{"compound": "Co", "space_group": "P63/mmc", "system": "step along [1-210] (that of faces tilted towards (10-10)) on the (10-11) surface, unreconstructed, terrace ending in a close pair of planes, one layer high, from the vicinal (40-43) surface with terraces 17.0 Å wide, lowest-energy edge termination in PBEsol, whose least coordinated atom is Co with 8 neighbours", "method": "LDA on rescaled PBEsol geometries", "remark": "such dipoles came out smaller than the few measured ones", "electric dipole moment of one repeat length of step (positive for work function change ΔΦ < 0) [D]": 0.034}
{"compound": "TiN (titanium mononitride)", "space_group": "Fm-3m, cubic", "system": "type A step edge (close-packed, square-microfaceted) on the titanium-terminated (111) face, vicinal (112), terrace width = 6.9 Å, step height = 1 layer, unreconstructed, minimum-energy edge termination (PBEsol, midpoint μ), CN_min = 3 (N), N excess vs bulk + terraces = 1.3 atoms/period", "method": "r2SCAN+rVV10 on rescaled PBEsol geometries", "remark": "run without spin, though a magnetic state lies lower; such dipoles came out smaller than the few measured ones", "electric dipole moment of one repeat length of step (positive for work function change ΔΦ < 0) [D]": 0.505}